| Formula | System | Functional | Mean BEC of Ba [e] | Mean BEC of Hf [e] | Mean BEC of O [e] |
|---|---|---|---|---|---|
| polar orthorhombic (Pca21) HfO2 with Ba on 3.12% of the cation sites and compensating vacancies on 1.56% of the O sites | (111) film at 0% biaxial strain, one quasi-random Hf31BaO63 cell | r2SCAN+rVV10 | 2.86 | 5.18 | -2.60 |